Computed values

| Crystal | Space group | Functional | ΔHf [eV atom⁻¹] |
|---|---|---|---|
| LaYGaIn intermetallic | #216 | r²SCAN | -0.61 |
| YCuOS | #129 | PBEsol | -2.12 |
| InB3PSb3 | Pmm2 | OFR2 | 0.23 |
| Ag2GaBSe4 | I-4 | HSE06 | -0.37 |